Simulation summary

- ThCu₂Ge₂ (C2/m), (310) surface: r2SCAN (remark: perhaps lowered by a distortion) surface energy σ 0.9 J m-2
- BiAu₃(NO₂)₄(NO₃)₁₆ (P-1), (101) surface: r2SCAN+rVV10 surface energy σ 0.2 J m-2
- In₂Te (P-3m1), (01-11) surface: r2SCAN+rVV10 surface energy σ 0.4 J m-2
- ordered Ga₀.₁₂₅Al₀.₈₇₅N (Cm), (001) surface: r2SCAN surface energy σ 2.3 J m-2
- CaF2-type NiSi₂, (311) surface, spin-unpolarized: r2SCAN surface energy σ 1.4 J m-2
- CaYCuAs₂ (P6₃mc), (11-23) surface: r2SCAN surface energy σ 1.1 J m-2
- TiCrAs (P-62m), (11-21) surface, no spin: r2SCAN surface energy σ 1.9 J m-2
- Zr2Ga3 (Fdd2), (101) surface: r2SCAN+rVV10 surface energy σ 1.9 J m-2
- ordered CdTe₀.₂₅Se₀.₇₅ (Pmm2), (001) surface: r2SCAN surface energy σ 0.4 J m-2
- Pr₂IrSi₂ (C2/m), (20-1) surface: r2SCAN surface energy σ 0.8 J m-2
- YB₄ (P4/mbm), (111) surface: r2SCAN surface energy σ 2.1 J m-2
- LaPd2Al3 (P6/mmm), (20-21) surface: r2SCAN surface energy σ 1.4 J m-2
- Sc₂TiIr₅B₂ (P4/mbm), (211) surface: r2SCAN surface energy σ 2.4 J m-2
- Mg₈Cd₁₅SnS₂₄ (P1), (10-1) surface: r2SCAN surface energy σ 0.4 J m-2
- Ni2TiIn (Fm-3m), (311) surface, no spin: PBEsol surface energy σ 2.1 J m-2
- Y₂InGaGe (Pmc2₁), (011) surface: r2SCAN surface energy σ 1.1 J m-2
- Zr₃Zn (I4/mmm), (100) surface: PBEsol surface energy σ 1.8 J m-2
- HfPtZn (Pnma), (101) surface: r2SCAN surface energy σ 1.6 J m-2
- CaMgAl (Imma), (013) surface: r2SCAN surface energy σ 0.8 J m-2
- TiSnSe₃ (Pnma), (103) surface: r2SCAN+rVV10 surface energy σ 0.3 J m-2
- YCu3Ni4O12 (Im-3), (211) surface: r2SCAN surface energy σ 1.6 J m-2
- YMoC2 (Pnma), (102) surface: PBEsol surface energy σ 1.9 J m-2
- LiPr₂(CN₂)₂F₃ (C2/c), (11-3) surface: r2SCAN surface energy σ 0.7 J m-2
- Co₅Ga₆ (Immm), (100) surface, spin-unpolarized: PBEsol surface energy σ 1.7 J m-2